Simulation summary

crystal & symmetry & system & method & remark & result \\
\hline
C6H4F4Br2P2 & P-1 & - & HSE06+BSE & - & binding energy of the first direct exciton 1.763 eV; energy of the first bright exciton 2.123 eV \\
Pt8Zr & I4/mmm & - & DFT-r2SCAN & - & calculated VBM–CBM gap 0.00 eV \\
Pd7Hg & Fm-3m & - & DFT-PBEsol & - & volume per atom 15.1 Å3/atom \\
Cu2Tl2SiGeSe8 & C2 & at the lattice parameters of Cu2In2SiGeSe8 & DFT-r2SCAN & - & mean distance to the closest neighbouring atom 2.388 Å; mean Tl-site bond distance (CN = 4) 2.685 Å \\
MgMnO2 & P2_1/m & sheared by +0.75% between the [100] and [010] axes & DFT-r2SCAN & - & calculated VBM–CBM gap 2.34 eV \\
bismuth oxyiodide (BiOI) & - & isolated sheet, ε_biax = +2.25% in plane & DFT-PBEsol & - & calculated direct gap Eg,dir 1.725 eV \\
IrCoRhAl4 & Amm2 & -1% biaxial strain in the (001) plane & DFT (LDA) & - & average DOS within approximately ±0.2 eV of the Fermi level 0.409 states/eV per atom \\
CaPtSn & P2_13 & - & DFT-PBEsol & - & calculated VBM–CBM gap 0.00 eV \\
InAl4As4Sb & R3m & - & SCAN & - & calculated VBM–CBM gap 0.91 eV \\
Ba2SnPbO6 & P4/mmm & - & SOGGA & - & average DOS within approximately ±0.2 eV of the Fermi level 0.229 states/eV per atom \\
Mn2PtPdNi2 & P4/mmm & - & rev-vdW-DF2 & - & average DOS within approximately ±0.2 eV of the Fermi level 1.039 states/eV per atom; electron spin polarization in an energy window around EF -22.01 %; highest spin moment of any atom 3.570 μ_B \\
CsUAuTe3 & Cmcm & (010)-plane biaxial strain: +2.4% & DFT-HSE06 & doubtful & calculated VBM–CBM gap 1.18 eV \\
Cd7HgS7Se & R3m & +1% uniaxial strain along [0001] & PET-OMAD-S (machine-learned potential) & - & strain energy Es 0.509 meV/atom; uniaxial stress (tension positive) 0.652 GPa \\
Mn5Ga3 & I4/mcm & - & DFT-r2SCAN & - & volume per atom 14.9 Å3/atom \\
Fe3Cu & Pm-3m & - & BEEF-vdW & doubtful & c44 80.53 GPa; Poisson's ratio (Voigt–Reuss–Hill average) 0.397; longitudinal acoustic velocity (polycrystalline average) 4.875 km s⁻¹; speed of sound (shear waves, polycrystal) 2.017 km s⁻¹; Debye temperature from elastic constants 296.7 K \\
Mn6IrCo & P4/mmm & - & DFT-PBEsol & - & heat of formation -0.06 eV/atom \\
Zr4ZnCdO & P-1 & - & DFT-HSE06 & - & average DOS within approximately ±0.4 eV of the Fermi level 0.567 states/eV per atom \\
MgMnCu4Zn2 & P4/mmm & -1.5% biaxial strain in the (100) plane & DFT-r2SCAN & - & volume per atom 12.9 Å3/atom \\
FeCo2Ni & I-4m2 & (001)-plane biaxial strain: +0.8% & HISS & doubtful: the cells may be in different spin or electronic states, so their differences needn't come from the stated change & magnetic moment 1.99 μB per atom \\
MoSbF6 & P-3 & - & DFT-PBEsol & not the ground state; doubtful: the cells may be in different spin or electronic states, so their differences needn't come from the stated change & magnetic moment 0.29 μB per atom \\
Sr2BiSbO2S3 & P-1 & P-1 order with 60% unlike pairs & DFT-PBEsol & doubtful: it relaxed to a cell whose proportions differ from the given one's by over 8% & volume per atom 21.7 Å3/atom \\
Rh2Pd2SbAs & P4mm & +1% [110] uniaxial strain & r²SCAN+SOC & - & average DOS within approximately ±0.2 eV of the Fermi level 0.152 states/eV per atom \\
BeZnSi2As4 & I-4 & - & MACE-MPA-0 (machine-learned potential) & - & volume per atom 20.9 Å3/atom \\
Cd4SiGe3N8 & P-4 & - & DFT-HSE06 & - & mass per unit volume 6.601 g/cm³; mean distance to the closest neighbouring atom 1.927 Å; lattice parameter a 4.880 Å; lattice parameter c 8.534 Å; mean Cd-site bond distance (CN = 4) 2.270 Å \\